DFT results

Within r²SCAN, Cu₄La₄O₄Se₃S (P4mm) is found to have a square of the largest thickness-shear coupling factor k of 0.1 %, a highest e_31,f under substrate clamping of 0.06 C m⁻² and a max. energy harvesting FoM of 0.02 GPa. Within r²SCAN, Pr₃Si₆N₁₁ (P4bm) is found to have a square of the largest thickness-shear coupling factor k of 2.4 %, a highest e_31,f under substrate clamping of 0.02 C m⁻² and a max. energy harvesting FoM of 0.01 GPa. LaKGeSe₄ (P2₁) was studied in r²SCAN+rVV10 and r²SCAN, where its square of the largest thickness-shear coupling factor k equals 2.6 %, its highest e_31,f under substrate clamping equals 0.21 C m⁻² and its max. energy harvesting FoM equals 0.55 GPa. Within r²SCAN+U and HSE06, TiRh₂CoO₆ (R3) is found to have a square of the largest thickness-shear coupling factor k of 9.2 %, a highest e_31,f under substrate clamping of 1.20 C m⁻² and a max. energy harvesting FoM of 10.0 GPa. Within r²SCAN and HSE06, Ga₂FeS₄ (I-42m) is found to have a square of the largest thickness-shear coupling factor k of 0.1 %, a highest e_31,f under substrate clamping of 0.07 C m⁻² and a max. energy harvesting FoM of 0.08 GPa. Within r²SCAN, Ag₂Sr₂TeSF₂ (P4mm) is found to have a square of the largest thickness-shear coupling factor k of 0.1 %, a highest e_31,f under substrate clamping of 0.03 C m⁻² and a max. energy harvesting FoM of 0.01 GPa. Within r²SCAN, AlPO₄ (I-4) is found to have a square of the largest thickness-shear coupling factor k of 4.1 %, a highest e_31,f under substrate clamping of 0.33 C m⁻² and a max. energy harvesting FoM of 3.3 GPa. Ca₃Ba₃As₄P₂ (P-62m) was studied in r²SCAN+rVV10 and r²SCAN, where its square of the largest thickness-shear coupling factor k equals 3.3 %, its highest e_31,f under substrate clamping equals 0.37 C m⁻² and its max. energy harvesting FoM equals 1.4 GPa. Within r²SCAN+U and HSE06, CrErO₄ (I4₁22) is found to have a square of the largest thickness-shear coupling factor k of 0.1 %, a highest e_31,f under substrate clamping of 0.15 C m⁻² and a max. energy harvesting FoM of 0.24 GPa. Within r²SCAN, Cu₂BaF₈ (C2) is found to have a square of the largest thickness-shear coupling factor k of 3.9 %, a highest e_31,f under substrate clamping of 0.27 C m⁻² and a max. energy harvesting FoM of 1.1 GPa. ZrHf₃O₈ (P1) was studied in r²SCAN, where its square of the largest thickness-shear coupling factor k equals 2.1 %, its highest e_31,f under substrate clamping equals 1.48 C m⁻² and its max. energy harvesting FoM equals 10.5 GPa. Ga₆Ba₄O₁₂S (I-43m) was studied in r²SCAN, where its square of the largest thickness-shear coupling factor k equals 3.0 %, its highest e_31,f under substrate clamping equals 0.35 C m⁻² and its max. energy harvesting FoM equals 1.3 GPa.